DFT results

compound  space group  system  theory  lattice parameter a [Å]  length of lattice vector c [Å]  mass density [g/cc]  average nearest-neighbour interatomic distance [Å]  shortest bond length from Ca to its first coordination sphere [Å]  longest Ca–neighbour distance in the first coordination sphere [Å]  experiment
calcium oxide  P6₃/mmc, #194  biaxial ε_∥ = +0.75%, (0001) plane  r2SCAN  3.332  5.795  3.342  2.408  2.408  2.408  unstrained CaO (Fm-3m): density = 3.32 g/cm³ (293 K, approximate)